Computed values

According to r2SCAN (VASP, relaxed, spin orbit: False), the Sn_Si point defect with 5 Ti, 2 Ge and 2 Si neighbours in amorphous Ti₀.₃₃(Si,Ge)0.67 at its contact with the Si₀.₅Ge₀.₅ substrate (site 10 of sample 3) has an energy change on segregation from the bulk of 0.323 eV, a change in electron Schottky barrier height of -0.0395 eV and a ΔV (doped − undoped) of 3.43 Å3.
According to PET-MAD (a learned potential, unrelaxed), the selenium dopant replacing germanium at film site 1, next to 2 Ti and 3 Ge atoms, in sample 1 of an amorphous Ti₀.₅₀Ge₀.₅₀ contact to germanium has an energy change on segregation from the bulk of -1.52 eV.
At the PET-MAD (a learned potential, unrelaxed) level, the S_Si defect with 4 Ti and 3 Si in its coordination shell at site 6 in plane 1 of the Si/a-Ti₀.₅₀Si₀.₅₀ junction (wide sample 4) shows an energy change on segregation from the bulk of -1.37 eV.
At the r2SCAN (VASP, relaxed) level, S_Ge in the amorphous layer of the a-Ti₀.₅₀(Si,Ge)0.50/Si₀.₅Ge₀.₅ contact (sample 13, site 1, neighbors: 5 Ti + 1 Ge) shows an energy change on segregation from the bulk of -2.83 eV, a change in electron Schottky barrier height of 0.109 eV and a ΔV (doped − undoped) of 1.08 Å3.
At the PET-MAD (a learned potential, unrelaxed) level, substitutional P on Si site 2 (3 Co and 4 Si neighbors) in layer 1 of the a-Co₀.₅₀Si₀.₅₀/Si interface (sample 1) shows an energy change on segregation from the bulk of -0.057 eV.
At the r2SCAN (VASP, relaxed) level, In in a void of the film (site 1, with 4 Ge and 3 Si as neighbours) at a contact of amorphous Ti0.33(Si,Ge)0.67 on Si0.5Ge0.5, sample 1 shows an energy change on segregation from the bulk of -0.659 eV, a change in electron Schottky barrier height of -0.0925 eV and a ΔV (doped − undoped) of 5.97 Å3.
At the PET-MAD (a learned potential, unrelaxed) level, B for Si in plane 1 (site 3, with 2 Ti, 1 Ge and 2 Si as neighbours) at a contact of amorphous Ti0.62(Si,Ge)0.38 on Si0.5Ge0.5, sample 1 shows an energy change on segregation from the bulk of -0.413 eV.
According to r2SCAN (VASP, relaxed, force limit: 0.01), the Ga-doped a-Zr₀.₅₀Si₀.₅₀/Si contact (sample 3, dopant on Si site 1 in plane 3, with 4 Si neighbors) has an energy change on segregation from the bulk of -0.545 eV, a change in electron Schottky barrier height of 0.498 eV and a ΔV (doped − undoped) of -0.414 Å3.
According to HSE06 with spin–orbit coupling, the In_Si defect coordinated to 2 Ge and 2 Si at site 2 in plane 2 of Si₀.₅Ge₀.₅/a-Ni₀.₅₀(Si,Ge)0.50 junction sample 1 has an energy change on segregation from the bulk of -0.713 eV and a change in electron Schottky barrier height of 0.298 eV.
According to r2SCAN (VASP, relaxed), Se for Ge in plane 2 (site 3, with 1 Ge and 3 Si as neighbours) at a contact of amorphous Ti0.33(Si,Ge)0.67 on Si0.5Ge0.5, sample 1 has an energy change on segregation from the bulk of -0.73 eV, a change in electron Schottky barrier height of -0.701 eV and a ΔV (doped − undoped) of 0.364 Å3.
At the r2SCAN (VASP, relaxed, spin orbit: False) level, the In-doped a-Ti₀.₃₃Si₀.₆₇/Si contact (sample 4, dopant on Si site 4 in plane 2, with 4 Si neighbors) shows an energy change on segregation from the bulk of -0.97 eV, a change in electron Schottky barrier height of 0.400 eV and a ΔV (doped − undoped) of 6.35 Å3.
At the r2SCAN (VASP, relaxed) level, Ga for Si in the film (site 1, with 2 Ti and 4 Si as neighbours) at a contact of amorphous Ti0.50Si0.50 on Si, sample 6 shows an energy change on segregation from the bulk of -0.916 eV, a change in electron Schottky barrier height of 0.0754 eV and a ΔV (doped − undoped) of 3.24 Å3.
According to r2SCAN (our DFT code, unrelaxed), the selenium dopant replacing silicon at film site 4, next to 2 Ti and 3 Si atoms, in sample 18 of an amorphous Ti₀.₅₀Si₀.₅₀ contact to silicon has an energy change on segregation from the bulk of -1.60 eV and a change in electron Schottky barrier height of -0.316 eV.
At the r2SCAN (VASP, relaxed) level, Sb substituting for Ge in the amorphous Ti₀.₅₀(Si,Ge)0.50 contact film on Si₀.₅Ge₀.₅ (site 5 with 2 Ti, 2 Ge and 2 Si neighbors, wide sample 9) shows an energy change on segregation from the bulk of -1.10 eV, a change in electron Schottky barrier height of -0.0327 eV and a ΔV (doped − undoped) of 5.48 Å3.
At the HSE06 with spin–orbit coupling level, the As_Si point defect with 1 Ti, 2 Ge and 2 Si neighbours in amorphous Ti₀.₅₀(Si,Ge)0.50 at its contact with the Si₀.₅Ge₀.₅ substrate (site 2 of sample 15) shows an energy change on segregation from the bulk of -0.904 eV and a change in electron Schottky barrier height of -0.165 eV.
At the r2SCAN (our DFT code, unrelaxed) level, the Ga impurity occupying Si site 3 in layer 2 of an amorphous Ti₀.₅₀(Si,Ge)0.50 contact to Si₀.₅Ge₀.₅ (2 Ge and 2 Si neighbors, wide sample 6) shows an energy change on segregation from the bulk of -0.2 eV and a change in electron Schottky barrier height of 0.209 eV.
At the PET-MAD (a learned potential, unrelaxed) level, the P_Si defect coordinated to 2 Ge and 2 Si at site 1 in plane 4 of Si₀.₅Ge₀.₅/a-Ti₀.₅₀(Si,Ge)0.50 junction sample 14 shows an energy change on segregation from the bulk of -0.0614 eV.
According to PET-MAD (a learned potential, unrelaxed), the B-doped a-Ti₀.₅₀Si₀.₅₀/Si contact (sample 10, dopant on Si site 1 in plane 5, with 4 Si neighbors) has an energy change on segregation from the bulk of 0.000853 eV.
According to r2SCAN (VASP, relaxed), the As-doped a-Pt₀.₅₀Si₀.₅₀/Si contact (sample 3, dopant on Si site 1 in plane 5, with 4 Si neighbors) has an energy change on segregation from the bulk of -0.603 eV, a change in electron Schottky barrier height of -1.22 eV and a ΔV (doped − undoped) of 2.75 Å3.
At the PET-MAD (a learned potential, unrelaxed) level, tin incorporated in the film on the Si site surrounded by 4 Ti and 3 Si atoms (site 10) in wide sample 10 of silicon contacted with amorphous Ti₀.₅₀Si₀.₅₀ shows an energy change on segregation from the bulk of -0.68 eV.
At the PET-MAD (a learned potential, unrelaxed) level, substitutional C on Ge site 16 (8 Ti neighbors) in the amorphous Ti₀.₅₀(Si,Ge)0.50 contact layer on Si₀.₅Ge₀.₅ (wide sample 2) shows an energy change on segregation from the bulk of -0.521 eV.
According to r2SCAN (our DFT code, on VASP's structure), Sb for Si in plane 2 (site 4, with 1 Ti and 4 Si as neighbours) at a contact of amorphous Ti0.50Si0.50 on Si, sample 15 has an energy change on segregation from the bulk of -0.669 eV and a change in electron Schottky barrier height of -0.229 eV.
According to r2SCAN (VASP, relaxed, k points: 4, spin orbit: False), the In-doped a-Pt₀.₅₀Si₀.₅₀/Si contact (sample 1, dopant on Si site 1 in plane 4, with 4 Si neighbors) has an energy change on segregation from the bulk of -0.217 eV, a change in electron Schottky barrier height of -0.127 eV and a ΔV (doped − undoped) of 10.2 Å3.
At the r2SCAN (VASP, relaxed) level, substitutional Sb on Si site 4 (2 Ni and 3 Si neighbors) in layer 2 of the a-Ni₀.₅₀Si₀.₅₀/Si interface (sample 1) shows an energy change on segregation from the bulk of -0.466 eV, a change in electron Schottky barrier height of -0.215 eV and a ΔV (doped − undoped) of 7.10 Å3.